{"compound": "Cs4AuLiAs2", "space_group": "C2/m", "method": "HSE", "remark": "doubtful", "directional harmonic mean hole mass ⟨1/m_h*⟩⁻¹ [m0]": 1.365}
{"compound": "GeSi5Sn2", "space_group": "Pm", "method": "r²SCAN", "remark": "doubtful: the gap is so narrow that the bands may be inverted", "directional harmonic mean hole mass ⟨1/m_h*⟩⁻¹ [m0]": 0.150}
{"compound": "magnesium metaniobate", "space_group": "C2/m", "method": "HSE12s+SOC", "directional harmonic mean hole mass ⟨1/m_h*⟩⁻¹ [m0]": 2.368}
{"compound": "MgS3Si", "space_group": "R-3", "method": "r²SCAN+D3(BJ)", "directional harmonic mean hole mass ⟨1/m_h*⟩⁻¹ [m0]": 0.701}
{"compound": "Cu2GaInS4", "space_group": "I-42m", "method": "r²SCAN+SOC", "directional harmonic mean hole mass ⟨1/m_h*⟩⁻¹ [m0]": 0.396}
{"compound": "AsCs5CuSb", "space_group": "R3m", "method": "EV93", "directional harmonic mean hole mass ⟨1/m_h*⟩⁻¹ [m0]": 0.992}
{"compound": "As3Ga5In2P4", "space_group": "Cm", "method": "LDA", "directional harmonic mean hole mass ⟨1/m_h*⟩⁻¹ [m0]": 0.112}
{"compound": "Hg2MgTe4Zn", "space_group": "R3m", "method": "LDA", "directional harmonic mean hole mass ⟨1/m_h*⟩⁻¹ [m0]": 0.087}
{"compound": "HHgI", "space_group": "P1", "method": "rVV10", "remark": "doubtful", "directional harmonic mean hole mass ⟨1/m_h*⟩⁻¹ [m0]": 1.621}
{"compound": "AcBrS", "space_group": "P4/nmm", "method": "r²SCAN", "directional harmonic mean hole mass ⟨1/m_h*⟩⁻¹ [m0]": 0.925}
{"compound": "Ag2AlBO4", "space_group": "I-4", "method": "GGA-PBEsol", "remark": "doubtful", "directional harmonic mean hole mass ⟨1/m_h*⟩⁻¹ [m0]": 3.617}
{"compound": "B2CaO6Sr2", "space_group": "C2/m", "method": "LDA", "remark": "doubtful", "directional harmonic mean hole mass ⟨1/m_h*⟩⁻¹ [m0]": 1.533}
{"compound": "Al4N5Sc", "space_group": "I-4m2", "method": "MS0", "directional harmonic mean hole mass ⟨1/m_h*⟩⁻¹ [m0]": 1.327}
{"compound": "Hg5Se2Te3", "space_group": "I-4m2", "method": "MVS", "directional harmonic mean hole mass ⟨1/m_h*⟩⁻¹ [m0]": 0.158}
{"compound": "BaBr3Cs", "space_group": "Pnma", "method": "r²SCAN+rVV10+SOC", "directional harmonic mean hole mass ⟨1/m_h*⟩⁻¹ [m0]": 1.501}
{"compound": "AlCuHg2S2Se2", "space_group": "Fmm2", "method": "HISS", "directional harmonic mean hole mass ⟨1/m_h*⟩⁻¹ [m0]": 0.330, "mixing energy relative to CuHg2AlS4 and CuHg2AlSe4 in the I-42m structure [meV atom⁻¹]": 7.827}
{"compound": "Pb2SSb2Te4", "space_group": "R3m", "method": "TASK", "directional harmonic mean hole mass ⟨1/m_h*⟩⁻¹ [m0]": 0.143}
{"compound": "Al3C2Ga5O8", "space_group": "P1", "method": "r²SCAN+D4", "remark": "doubtful", "directional harmonic mean hole mass ⟨1/m_h*⟩⁻¹ [m0]": 6.740}
{"compound": "BiCsKRb", "space_group": "F-43m", "method": "TASK", "remark": "doubtful", "directional harmonic mean hole mass ⟨1/m_h*⟩⁻¹ [m0]": 1.123}
{"compound": "BrCu2I", "space_group": "P42cm", "method": "rVV10", "directional harmonic mean hole mass ⟨1/m_h*⟩⁻¹ [m0]": 0.796}
{"compound": "AuGaTi", "space_group": "F-43m", "method": "GGA-PBEsol", "remark": "doubtful", "directional harmonic mean hole mass ⟨1/m_h*⟩⁻¹ [m0]": 0.921}
{"compound": "BeLiP", "space_group": "P4/nmm", "system": "+0.75% axial strain in the [001] direction", "method": "GGA-PBEsol", "directional harmonic mean hole mass ⟨1/m_h*⟩⁻¹ [m0]": 0.354, "strain energy E_s [meV atom⁻¹]": 0.176, "uniaxial stress (tension positive) [GPa]": 0.815}
{"compound": "AsPSc2Se6Te2", "space_group": "P1", "method": "vdW-DF-cx", "directional harmonic mean hole mass ⟨1/m_h*⟩⁻¹ [m0]": 0.550}
{"compound": "B2MgO6Si", "space_group": "R-3", "method": "TM", "directional harmonic mean hole mass ⟨1/m_h*⟩⁻¹ [m0]": 1.380}
{"compound": "bismuth orthovanadate", "space_group": "C2/m", "method": "LDA+U", "directional harmonic mean hole mass ⟨1/m_h*⟩⁻¹ [m0]": 1.698}
{"compound": "AgBaBr2I", "space_group": "C2/m", "method": "r²SCAN+D4", "directional harmonic mean hole mass ⟨1/m_h*⟩⁻¹ [m0]": 0.945, "highest zone-center phonon frequency of the computed cell [1/cm]": 148.7}
{"compound": "K2PbSe2", "space_group": "P-3m1", "method": "GGA-PBEsol", "remark": "doubtful", "directional harmonic mean hole mass ⟨1/m_h*⟩⁻¹ [m0]": 1.358}
{"compound": "Al2MgTe4", "space_group": "R-3m", "method": "BEEF-vdW", "directional harmonic mean hole mass ⟨1/m_h*⟩⁻¹ [m0]": 1.042, "G_Hill [GPa]": 6.57, "Hill-averaged Young's modulus [GPa]": 17.56, "second-order elastic constant C11 [GPa]": 59.25, "second-order elastic constant C12 [GPa]": 21.61}
{"compound": "Au2CdF8", "space_group": "C2/m", "method": "optB88-vdW", "remark": "doubtful", "directional harmonic mean hole mass ⟨1/m_h*⟩⁻¹ [m0]": 3.122}
{"compound": "RbKSe", "space_group": "F-43m", "method": "r²SCAN", "remark": "doubtful", "directional harmonic mean hole mass ⟨1/m_h*⟩⁻¹ [m0]": 2.857}
{"compound": "CaHfO7Si2", "space_group": "C2", "method": "GGA-PBEsol", "remark": "doubtful", "directional harmonic mean hole mass ⟨1/m_h*⟩⁻¹ [m0]": 2.461}
{"compound": "GaInSSe", "space_group": "R3m", "method": "r²SCAN+D3(BJ)", "directional harmonic mean hole mass ⟨1/m_h*⟩⁻¹ [m0]": 0.371}